- C22H34N2Ni2O20 (P-1): r2SCAN+rVV10 average Bader volume of N 10.3 Å³, average Bader volume of H 3.5 Å³, average Bader volume of Ni 9.4 Å³, average Bader volume of C 8.1 Å³, average Bader volume of O 16.7 Å³
- C12H18F12FeN6Sb2 (R-3, rhombohedral): r2SCAN+rVV10 average Bader volume of Fe 7.5 Å³, average Bader volume of Sb 8.2 Å³, average Bader volume of C 10.2 Å³, average Bader volume of N 18.5 Å³, average Bader volume of H 5.5 Å³, average Bader volume of F 17.0 Å³
- CsAcGeO4 (P21/m, monoclinic): r²SCAN average Bader volume of Cs 37.6 Å³, average Bader volume of Ac 22.6 Å³, average Bader volume of Ge 8.1 Å³, average Bader volume of O 17.9 Å³
- Ca2Zn3Al6 (P-62m): r²SCAN average Bader volume of Ca 14.6 Å³, average Bader volume of Zn 28.3 Å³, average Bader volume of Al 17.0 Å³
- KLuZnS3 (potassium lutetium zinc sulfide) (Cmcm, orthorhombic): r²SCAN average Bader volume of K 21.6 Å³, average Bader volume of Lu 13.6 Å³, average Bader volume of Zn 12.6 Å³, average Bader volume of S 31.8 Å³
- NdPt2Si2 (neodymium platinum silicide) (P4/nmm, tetragonal): r²SCAN average Bader volume of Nd 18.3 Å³, average Bader volume of Pt 23.2 Å³, average Bader volume of Si 12.0 Å³
- TbPtGe (terbium platinum germanide) (Pnma, orthorhombic): r²SCAN average Bader volume of Tb 16.2 Å³, average Bader volume of Pt 24.4 Å³, average Bader volume of Ge 17.7 Å³
- ZrCoBi (F-43m): r²SCAN average Bader volume of Zr 15.4 Å³, average Bader volume of Co 16.4 Å³, average Bader volume of Bi 27.3 Å³